First-principles data

amorphous Si55La25Ti20 oxide was studied in r²SCAN+rVV10 (remark: a learned potential made the glass), where its mean Born charge of La equals 4.03 e, its mean Born charge of O equals -1.97 e, its mean Born charge of Si equals 3.39 e and its mean Born charge of Ti equals 4.14 e.